{"formula": "SiO2(101) surface in the α-cristobalite phase with a silanol number of 4.9 OH/nm² (single silanols)", "case": "etch step (*O)SiF3 + HCOOH(g) → *OH + SiF3(OCHO)(g) (HCOOH breaking the last Si-O back bond; once the site has reacted with 2 HF), in-plane cell area of 1.63 nm²", "xc": "RPBE//r2SCAN+rVV10", "remark": "not checked against measurements", "E_ads = E(surface + reactant) − E(surface) − E(reactant) [eV]": -0.10, "energy of the separated products relative to the separated reactants [eV]": 0.23, "E(separated products) − E(separated reactants) at the best site found [eV]": 0.16, "reaction energy before product desorption (relative to isolated reactants) [eV]": 0.36, "E_des of the gaseous product [eV]": -0.13}
{"formula": "Ge(110) surface with each topmost Ge atom bonded to one H atom", "case": "etch step (*Ge)(*GeH)2Ge(OCH3) + HCl(g) → (*Ge)(*GeH)GeCl(OCH3) + *GeH2 (HCl breaking the Ge-Ge chain bond), in-plane cell area of 1.36 nm²", "xc": "r2SCAN+rVV10", "remark": "not checked against measurements", "E_ads = E(surface + reactant) − E(surface) − E(reactant) [eV]": -0.38, "product energy relative to the separated reactants [eV]": 0.48}
{"formula": "β-Si3N4(0001) slab capped with 6.0 NH2/nm² and 6.0 NH/nm²", "case": "etch step (*N)2(*NH)TiF + HF(g) → (*N)2TiF2···*NH2 (HF adding across the Ti-N back bond (to *NH); Ti in place of the reacting Si atom), in-plane cell area of 1.50 nm²", "xc": "r2SCAN+rVV10", "remark": "not checked against measurements", "E_ads = E(surface + reactant) − E(surface) − E(reactant) [eV]": -0.75, "product energy relative to the separated reactants [eV]": -1.05}